{"compound": "BaSr3Zn4Sn19", "space_group": "#160", "method": "hybrid DFT (HSE06)", "calculated least direct gap [eV]": 0.45}